* amorphous InGaO_x (In/Ga = 2/1), O atom (bonded to 2 In and 2 Ga; 3.95 Å from the defect) at interstitial H (charge +1; as a hydroxyl; nearest metals Ga at 2.5 Å, In at 2.7 Å, In at 2.8 Å, Ga at 3.1 Å and In at 3.1 Å): r²SCAN (remark: not checked against measurements; a learned potential made the glass; includes a lasting rearrangement of the glass; without the cell's charged background, about 0.2 eV higher per unit of positive charge; with the core hole its sign may differ) initial-state O 1s core-level shift (CLS) from the mean O binding energy in the defect-free film 0.40 eV, defect-induced initial-state shift in the O 1s binding energy of the same atom -0.08 eV
* amorphous Ga-Zn oxide (Ga:Zn = 1:1), O atom (bonded to 1 Ga and 2 Zn; 2.82 Å from the defect) at interstitial H (charge -1; as H on metal; nearest metals Zn at 1.6 Å, Zn at 2.2 Å, Zn at 2.4 Å, Zn at 2.8 Å and Ga at 2.8 Å): r²SCAN (remark: such values missed their lab check; a learned potential made the glass; usually not the lowest form at this charge; includes a lasting rearrangement of the glass) ¹⁷O quadrupole coupling C_Q (eQV_zz/h) 4.69 MHz, quadrupolar asymmetry parameter η_Q 0.42
* reactant complex (RC) of the protolysis MoF5(g) + N2H4(g) → Mo(NH2NH)F4(g) + HF(g), multiplicity = 2: ωB97X-D3(BJ) H-F internuclear distance for the bond formed in going from reactants to products 2.38 angstrom, H–F Mayer BO (bond made in the reaction) 0.00
* intermetallic Ru2Al3 (space group I4/mmm, #139), vacancy-mediated Na diffusion, substitutional on the Al site, paired with an Al vacancy, chemical potentials limited by the elemental phases or spontaneous vacancy formation, competing compounds neglected: r²SCAN (remark: this method missed its lab check; an upper bound; diffusion in real samples may be far faster) activation energy of diffusion with equilibrium vacancies, Ru-rich 3.05 eV, activation energy of diffusion with equilibrium vacancies, Al-rich 4.33 eV
* BAs (space group F-43m), (111) surface, 19.3 Å slab, cut between atomic planes 2.07 Å apart, with B outermost on one side and As on the other, reconstructed in a cell of 3.38 × 5.86 Å, on the side cut with B outermost, for the As atom 1.33 Å below the outermost atom: r²SCAN (remark: may depend on the slab's thickness) q_Bader -0.11 e, closest As-B contact 2.085 angstrom
* Zn adatom on bare GaAs(110): transition-state theory on HSE06//r²SCAN+rVV10 with r²SCAN+rVV10's prefactor (remark: the same calculation in r2SCAN+rVV10 missed its lab check on barriers) per-path rate constant for hopping in the lowest-barrier direction at 25 °C 300 s⁻¹, per-path rate constant for hopping in the lowest-barrier direction at 100 °C 32000 s⁻¹, per-path rate constant for hopping in the lowest-barrier direction at 250 °C 6.5e+06 s⁻¹, per-path rate constant for hopping in the lowest-barrier direction at 400 °C 1.2e+08 s⁻¹
* ferroelectric LiNbO3 (space group R3c), Pt on Nb's site: r²SCAN nearest-neighbour distance d_NN of Pt (neighbour: O), charge +2 1.89 angstrom, displacement of Pt from the lattice site in charge state +2 0.13 angstrom, nearest-neighbour distance d_NN of Pt (neighbour: O), charge +1 1.89 angstrom, displacement of Pt from the lattice site in charge state +1 0.13 angstrom, nearest-neighbour distance d_NN of Pt (neighbour: O), charge -1 2.00 angstrom, displacement of Pt from the lattice site in charge state -1 0.17 angstrom
* hydroxylated α-Al2O3(0001) surface with 15.3 bridging OH groups per nm², surface O atom (bonded to 2 Al; accepting an H bond from F, accepting an H bond from O; level with the adsorbate-free surface's top heavy atom) beside reacted atomic F (turned into HF (with H from the slab, with no bond to the surface)), at a coverage of 0.73/nm²: r²SCAN ΔSCF on r²SCAN+rVV10 geometries (remark: its lab check passed, but had no case like this; other products may be lower; less sure, as electrons probably drifted into a level that the hole pulls down; about the mean of a spin-split line) O 1s core ionization energy (relative to the vacuum level of the surface with no adsorbate, calibrated using one experimental peak) 533.22 eV, E_B(O 1s) − E_B(substrate O 1s) -1.02 eV, relaxation contribution to the O 1s chemical shift with respect to the substrate peak -2.84 eV
* amorphous InGaZnO4 with 6.9 OH per nm², band of the wag of CH2 bonded to C and Zn (mixed with the rock of CH3 bonded to C; one mode per cell) at the reacting site after the step O-H* + ZnEt2 → O-ZnEt* + C2H6, 1.2 nm² cell: r²SCAN+rVV10 (remark: such values missed their lab check in r2SCAN+rVV10; one small patch, and a learned potential made the glass; noisy force constants; the product may have lower forms) ν̃_harm 1190 cm⁻¹, vibrational wavenumber in the harmonic approximation with hydrogen exchanged for deuterium 987 cm⁻¹
* baddeleyite-type hafnium oxide, Lu-for-Hf substitution paired with a Ta-for-Hf substitution, charge -1, spin 1/2, about C1 symmetry, nucleus: Hf with 7 O at 2.06 to 2.25 Å, 3.43 Å from the atom with the most spin: HSE (remark: hardly checked against measurements for such a metal; the isotropic part lacks core polarization) isotropic component of the ¹⁷⁷Hf hyperfine tensor 11.0 MHz, ¹⁷⁷Hf anisotropic hyperfine parameter b (A∥ = a + 2b) 0.29 MHz
* CCHCHCHC* → CCHCCHC* + H* on Si-terminated TiSi(210) (b < c < a): RPBE//rev-vdW-DF2 (remark: not checked against measurements) ΔE_r (each adsorbed species calculated separately) 0.52 eV
* amorphous InZnO_x (In/Zn = 1/3), O atom (bonded to 4 Zn; 2.69 Å from the defect) at interstitial H (charge +1; as a hydroxyl; nearest metals Zn at 2.3 Å, Zn at 2.5 Å, Zn at 2.5 Å, Zn at 2.5 Å and In at 2.6 Å): HSE06 on r²SCAN geometries (remark: such values missed their lab check; a learned potential made the glass) ¹⁷O quadrupole coupling C_Q (eQV_zz/h) -2.32 MHz
* Al on the Si site near the interface of SiO2 on Si3N4, 1.1 Å into the amorphous SiO2 from interface 2, at a site bonded to 1 N + 3 O, Fermi level at the VBM of amorphous Si3N4, against fcc Al and Si: HISS (remark: one site in one model; a hybrid's energy for a metal is a doubtful reference; not checked against measurements) E^f (q = 0) 1.62 eV, E^f (q = -1) 2.19 eV
* amorphous oxide with a metal composition of In:Ga:Zn = 10:1:1, Ga atom (bonded to 5 O; 2.29 Å from the defect) at interstitial H (charge -1; as H on metal; nearest metals In at 1.8 Å, Ga at 2.3 Å, In at 2.9 Å, In at 2.9 Å and In at 3.7 Å): r²SCAN (remark: such values missed their lab check; a learned potential made the glass; usually not the lowest form at this charge; the sign means little, as η is near 1) ⁷¹Ga quadrupole coupling constant (C_Q) 17.5 MHz, quadrupolar asymmetry parameter η_Q 0.93
* zinc-blende SiGe (space group F-43m), Ga on Si's site next to a vacancy of Si, an ordered alloy, charge 0, spin 1/2, about C1 symmetry, nucleus: Ge with 3 Si at 2.40 to 2.41 Å, with the most spin: HSE atomic spin population (Voronoi partitioning) 0.419 electrons, s-projected spin magnetization within the atom's PAW sphere 0.042 electrons, l = 1 component of the spin population in the atom's PAW sphere 0.191 electrons, N_d↑ − N_d↓ in the atom's PAW sphere -0.001 electrons
* otherwise adsorbate-free Ge(001)-(2×1), reaction B(C2H5)2* → BC2H5* + H* + C2H4(g) (β-hydride elimination; the group's β H atom goes to a surface Ge atom that is three or more bonds from its site) at the two atoms of one dimer (Ge-B(C2H5)2 and Ge-H), 2.56 nm² surface cell: RPBE//r²SCAN+rVV10 (remark: not checked against measurements) ΔE_rxn (separated products) 2.09 eV